Computed values

When Ag14O37Sb12 (Imm2, orthorhombic) is calculated with PET-OMat corrected by r2SCAN, by classical dynamics, the activation energy of silver self-diffusion in the defect-free crystal from molecular dynamics with a DFT-corrected interatomic potential is 0.15 eV and the base-10 logarithm of the tracer self-diffusion coefficient of silver at 600 K with no defects introduced (value or upper bound) is -5.68 log₁₀ of cm²/s.